Computed values

Calculations on the (001) Ag₃CsTe₂ surface [C2/m] with r2SCAN+rVV10 yield an ionisation energy of 2.35 eV.